Calculated properties

formula & system & method & remark & result \\
\hline
amorphous InGaZnO₄ (a-InGaZnO₄) & O atom (bonded to 2 In, 1 Ga and 1 Zn; 2.67 Å from the defect) at interstitial H (charge -1; as H on metal; nearest metals Zn at 1.7 Å, Zn at 1.8 Å, In at 2.2 Å, Zn at 2.5 Å and In at 3.2 Å) & LAK on r2SCAN geometries & such values missed their lab check; a learned potential made the glass; usually not the lowest form at this charge & ¹⁷O NMR quadrupolar coupling parameter C_Q 1.60 MHz \\
(101)-oriented α-cristobalite SiO₂ with single ≡Si–OH groups at a surface concentration of 4.9 nm⁻² & reaction BuSH → SBu* + H* (by S-H scission, opening one of the surface's Si-O bonds; BuSH = butanethiol), in-plane cell area 1.63 nm² & r2SCAN+rVV10 & - & Bader atomic charge of the Si atom taking part in the reaction, at the transition state 3.25 e; Bader atomic charge of the O atom taking part in the reaction, at the transition state -1.55 e; Bader atomic charge of the S atom taking part in the reaction, at the transition state -0.62 e; Bader atomic charge of the H atom taking part in the reaction, at the transition state 0.54 e \\